transition-state theory on HSE06-D3(BJ)//r2SCAN+rVV10 run on amorphous HfO2 with 6.7 OH per nm², MoO2Cl2 adsorbed on a full inhibitor layer of butanethiol (bound by BuSH + OH* → C4H9S* + H2O; 3.3 per nm²), less one molecule per cell,, 1.19 nm² cell (remark: not checked against measurements; one patch of a glass that a learned potential made; with estimated vibrations) finished: Arrhenius activation energy for molecular desorption (400 °C) = 1.35 eV, decadic logarithm of the molecular desorption rate constant in s⁻¹ at 250 °C = 5.3, decadic logarithm of the molecular desorption rate constant in s⁻¹ at 400 °C = 8.2, decadic logarithm of the molecular desorption rate constant in s⁻¹ at 550 °C = 10.0